[vdW-DF2] HBr adsorbed on a bare RuO2(110) slab, coverage 0.85 per nm², reacted: split into Br (on Ru) and H (on O), 1 Br-H bond opened: shortest bond from adsorbate Br to surface Ru = 2.55 Å